[DFT (PBE)] Ge₆SSe₂Te₃ in C2/m, No. 12: E_f = -0.12 eV atom⁻¹
[revTPSS] PbCaCl₄ in P4/nmm, No. 129 (remark: doubtful: it includes the strain energy of another functional's geometry): E_f = -1.59 eV atom⁻¹
[SCAN] HfSi₅C₆ in P3m1, No. 156 (remark: doubtful: it includes the strain energy of another functional's geometry): E_f = -0.24 eV atom⁻¹
[DFT (PBEsol)] Cd2SbBr in P3m1: E_f = -0.25 eV atom⁻¹
[DFT (PBE)] In₂BN₃ in Cmc2₁, No. 36 (remark: doubtful: it includes the strain energy of another functional's geometry): E_f = -0.25 eV atom⁻¹
[DFT (PBEsol)] GeSnSbCl in Amm2: E_f = -0.16 eV atom⁻¹
[DFT (PBEsol)] ordered Mg₀.₇₅Hg₀.₂₅S₀.₂₅Te₀.₇₅ in P3m1, No. 156: E_f = -0.75 eV atom⁻¹
[PBE+D3(BJ)] CdCs₂Se₂O₆ in R-3m, No. 166 (remark: doubtful: it includes the strain energy of another functional's geometry): E_f = -1.24 eV atom⁻¹
[SCAN] NbSiC₂ in P3m1, No. 156, P3m1 atomic arrangement with 38% mixed pairs (remark: doubtful: it includes the strain energy of another functional's geometry): E_f = 0.01 eV atom⁻¹
[DFT (PBEsol)] InNaB₂C₂ in P-3m1, No. 164: E_f = 0.22 eV atom⁻¹
[DFT (r2SCAN)] Mn₂Ba₂As₂O in P6₃/mmc, No. 194 (remark: not the ground state): E_f = -1.44 eV atom⁻¹
[rSCAN] B₃AlN₂As₂ in P3m1, No. 156 (remark: doubtful: it includes the strain energy of another functional's geometry): E_f = -0.25 eV atom⁻¹
[DFT (PBEsol)] MgPbS2 in P4/mmm: E_f = -0.87 eV atom⁻¹
[PBE+D3(BJ)] GeAsSbSe4 in R3m: E_f = -0.06 eV atom⁻¹
[PBE+U] V₃FeCaO₁₀ in P-1, No. 2: E_f = -2.37 eV atom⁻¹
[DFT (PBEsol)] CaAl2HfO6 in Pmma, Pmma order with 33% unlike pairs: E_f = -3.19 eV atom⁻¹